formula	system	functional	remark	ΔE_rem (minimum over sites found, any ligands supplied by the surface) [eV]
initially clean GaAs(110) after adsorption of 3.0 F atoms per nm²	removal of one surface atom as GaF(g), 1.35 nm^2 surface supercell	r²SCAN+rVV10	not checked against measurements; a rebuilt layer, which a real surface needn't reach; an upper bound	2.70
Ge(111)-H surface with 9.6 nm⁻² of additional adsorbed H on top of one H per top Ge atom	removal of one surface atom as GeH4(g), 1.25 nm^2 surface supercell	RPBE//r²SCAN+rVV10	not checked against measurements; a rebuilt layer, which a real surface needn't reach; an upper bound	0.63
tetragonal SrTiO3(001), SrO-ended, hydroxylated and restructured, bearing OH bridged between two Sr as well as lattice OH, with 6.6 OH nm⁻² replaced by Cl	removal of one surface atom as SrCl2(g), 1.21 nm^2 surface supercell	RPBE//r²SCAN+rVV10	not checked against measurements; a rebuilt layer, which a real surface needn't reach; an upper bound	2.47
diamond(111), with one H on each top C atom, after replacing 13.7 H per nm² by Cl	removal of one surface atom as CCl2(g), 0.88 nm^2 surface supercell	RPBE//r²SCAN+rVV10	not checked against measurements; an upper bound; its electronic state is in doubt; this coverage is unstable against its neighbours, or a lower structure was missed	1.47
4H-SiC(000-1) slab whose top C atoms each carry one H, after adsorbing 4.1 H per nm²	removal of one surface atom as CH4(g), 0.98 nm^2 surface supercell	HSE06//r²SCAN+rVV10	not checked against measurements; a rebuilt layer, which a real surface needn't reach; an upper bound; on the hexagonally stacked one of this polytype's two terraces	2.01
(10-10) face of GaN, capped with one F per top-layer Ga and one H per top-layer N, after adsorbing 8.1 HF per nm²	removal of one surface atom as GaF3(g), 0.99 nm^2 surface supercell	HSE06//r²SCAN+rVV10	not checked against measurements; a rebuilt layer, which a real surface needn't reach; an upper bound	2.02
initially bare Si(100), with buckled dimers (p(2×2)), after adsorbing 13.5 S per nm²	removal of one surface atom as SiS(g), 1.18 nm² cell	r²SCAN+rVV10	not checked against measurements; a rebuilt layer, which a real surface needn't reach; an upper bound	5.04
CoSi2(111) with Si–Co–Si trilayer termination and 8.2 Cl atoms nm⁻² adsorbed on the initially clean surface	removal of one surface atom as SiCl4(g), 1.10 nm^2 surface supercell	rev-vdW-DF2//r²SCAN+rVV10	not checked against measurements; an upper bound	3.73